Calculations on adsorbed SiHCl3 on rutile SnO2(110) after fluorination to 4.7 terminal plus 4.7 bridging F per nm² (coverage 0.78 per nm², reacted: split into SiF2Cl2 (with F2 from the surface, unbound) and HCl (unbound), 1 Si-H and 1 Si-Cl bonds opened and 1 Cl-H bond formed) with RPBE-D3//r2SCAN+rVV10 (remark: not checked against measurements; electrons probably enter the slab's conduction band, so it's sensitive to the cell and method; depends on the slab's thickness; other products may be lower) yield an adsorption energy with surface reaction, referenced to the gas-phase molecule (exothermic negative) of -1.60 eV.
With r2SCAN+rVV10, we obtain for NH2 adsorbed on α-cristobalite SiO2(101) with 4.9 Si-H per nm² (coverage 0.61 per nm², reacted: its N on 1 Si, H came loose from the slab, and in the surface 1 Si-H bond opened) (remark: not checked against measurements; other products may be lower) an adsorption energy with surface reaction, referenced to the gas-phase molecule (exothermic negative) of -0.88 eV.
Calculations on SiMe3Cl adsorbed on hydroxylated tetragonal SrTiO3(001), SrO-ended, with 3.3 OH that bridge two Sr and 3.3 lattice OH per nm² (coverage 0.83 per nm², reacted: split into SiC3H9 (on O) and Cl (on Sr), 1 Si-Cl bond opened) with ωB97M-V//r2SCAN+rVV10 (remark: not checked against measurements; the real surface's reconstruction is left out; the surface is metastable, as it has a lower form; other products may be lower) yield an adsorption energy with surface reaction, referenced to the gas-phase molecule (exothermic negative) of -2.43 eV.
Calculations on CF2 on unterminated Si(111)-(2×2) adatom/rest-atom surface (coverage 0.65 per nm², reacted: split into CF (on Si) and F (on Si), 1 C-F bond opened) with RPBE-D3//r2SCAN+rVV10 (remark: the same calculation in r2SCAN+rVV10 missed its lab check; other products may be lower) yield an adsorption energy with surface reaction, referenced to the gas-phase molecule (exothermic negative) of -3.40 eV.